Calculated properties

At the vdW-DF-cx level, Li3Ba3SbBi2 in P-62m shows a volume per atom of 32.2 A^3/atom.